Computed values

Calculations on Ho4O4(BO3)Cl [P21/c] with r²SCAN yield a mean Bader charge (Ho) of 2.20 e, a mean Bader charge (B) of 2.41 e, a mean Bader charge (O) of -1.49 e and a mean Bader charge (Cl) of -0.80 e.
With r2SCAN+rVV10, we obtain for Ba2LaInTe4 [P2/m] an electrons per atom (filled shells, Ba 5p) of 6.0, a band centre from the valence band top (filled shells, Ba 5p) of -13.94 eV, an electrons per atom (filled shells, La 5d) of 1.8, an electrons per atom (filled shells, La 4f) of 0.2, a band centre from the valence band top (filled shells, La 4f) of -2.03 eV and an electrons per atom (filled shells, In 5s) of 1.9.
With r2SCAN + spin-orbit coupling, we obtain for C40H24S2 [P-1] a valence spin splitting of 0.00 meV, a valence spin splitting coefficient α of 0.00 eV Å, a conduction spin splitting of 0.00 meV and a conduction spin splitting coefficient α of 0.00 eV Å.
Calculations on Ag3Zn2Al6 [R-3m] with r²SCAN yield an electrons per atom (filled shells, Ag 4d) of 9.8, a band centre from the Fermi level (filled shells, Ag 4d) of -5.79 eV, an electrons per atom (filled shells, Zn 3d) of 9.9, a band centre from the Fermi level (filled shells, Zn 3d) of -7.91 eV, an electrons per atom (filled shells, Al 3p) of 2.4 and a band centre from the Fermi level (filled shells, Al 3p) of -4.28 eV.
With r²SCAN, we obtain for CaGa4O7 [C2/c] an electron density of states mass of 0.37 m_e, an effective density of conduction states at 300 K of 5.7e+18 per cm³, a distance to the next conduction band of 2.73 eV, a hole mass of 2.9 m_e, a hole density of states mass of 6.2 m_e and an effective density of valence states at 300 K of 3.9e+20 per cm³.
Calculations on NiGeAsO6 [P-31c] with r2SCAN+U yield a mean Bader basin volume (Ni) of 8.7 Å³, a mean Bader basin volume (Ge) of 6.0 Å³, a mean Bader basin volume (As) of 5.8 Å³ and a mean Bader basin volume (O) of 11.1 Å³.
With r2SCAN+U shifted to the HSE06 gap, we obtain for Li3Fe3CrO8 [C2/m] a refractive index at 589 nm (at 45° from c) of 2.07, a refractive index at 589 nm (at 10° from a) of 2.42 and a refractive index at 589 nm (along b) of 2.95.
With r²SCAN, we obtain for Hf3TaRh2 [P4/mmm] a calculated band gap with spin-orbit coupling of 0.00 eV.